Calculated properties

Formula, Space group, System, Method, Remark, Result
chalcopyrite MgSiP2, I-42d, -, "the study of doping limits (r2SCAN, against HSE06's band edges)", -, n-type doping limit below the conduction-band bottom -0.437 eV; p-type doping limit above the valence-band top 0.29 eV
Y5SbTe4, I4/m, -, DFT (PBEsol), -, volume 28 Å³ per atom
ZnGa, Cmcm, -, r2SCAN meta-GGA, -, volume 16 Å³ per atom
TiPdCu2, Pmmn, -, r2SCAN meta-GGA, -, formation energy -0.3 eV per atom
Mo4N3, Imm2, N_i, r2SCAN meta-GGA, -, binding energy of one added N atom -0.44 eV; volume that one added N atom takes up 5.8 Å³; change of the cell's net moment with one N atom added 0.00 μB
Hg2ZnTe3, Cc, -, r2SCAN+rVV10, -, volume 32 Å³ per atom
Mg2Pt5Ge, Cmmm, -, r2SCAN meta-GGA, -, theoretical band gap 0.0 eV
Mg7Zn4SnO12, P3m1, -, a fit to the RPA's screening (on r2SCAN's bands), -, inverse range of the screening 1.41 Å⁻¹
Y3PtAg2, P-3m1, (0001) surface, r2SCAN meta-GGA, -, surface energy 1.1 J/m²
ScGeSi, Cmcm, -, "a learned potential, on slabs that it relaxed and DFT didn't", -, "mean surface energy of the equilibrium shape, from slabs that a learned potential relaxed and DFT didn't 1.35 J/m²; share of the equilibrium shape on its main form of face, from slabs that a learned potential relaxed and DFT didn't 29 %; flatness of the equilibrium shape, from slabs that a learned potential relaxed and DFT didn't 1.078; elongation of the equilibrium shape, from slabs that a learned potential relaxed and DFT didn't 1.02; sphericity of the equilibrium shape, from slabs that a learned potential relaxed and DFT didn't 0.96"
Na2HfTeO6, R-3, -, HSE06 hybrid DFT, -, volume 12 Å³ per atom
SrTa2Nb2O6(100) surface, P4/mmm, -, r2SCAN meta-GGA, -, surface energy 1.5 J/m²
Pr2PdO4, Cmce, -, r2SCANh, -, formation energy -2.8 eV per atom
dolomite-type BaSn(BO3)2, -, -, "r2SCAN, without spin-orbit coupling, over all directions", -, mean electron effective mass 0.69 electron masses
LuAl3C3(20-21) surface, P63/mmc, -, r2SCAN+rVV10, may be polar, surface energy 2.3 J/m²
hR24-WB3, -, isolated S impurity, r2SCAN meta-GGA, -, heat of solution of S 4.29 eV; heat of solution of S at saturation 5.59 eV; change of volume by one atom of S 7.6 Å³; binding energy of S with a vacancy 3.26 eV